r²SCAN gives S$_{19}$Tm$_{10}$ [P4$_{2}$/n] an electron mass m* in the basal (ab) plane of 0.32 mₑ and a m$_{e}$* along c of 0.66 mₑ.
r²SCAN predicts that LiBaPO4 [P31c] has an electron mass m* in the basal (ab) plane of 0.55 mₑ and a m$_{e}$* along c of 0.69 mₑ.
r²SCAN predicts that C$_{2}$CdO$_{6}$Rb$_{2}$ [R-3m] has an electron mass m* in the basal (ab) plane of 0.49 mₑ and a m$_{e}$* along c of 1.4 mₑ.
r²SCAN predicts that PrRhO3 [Pnma] has an electron m* (∥ a) of 1.5 mₑ, a m$_{e}$* along c of 1.5 mₑ and an electron mass parallel to the b-axis of 45 mₑ.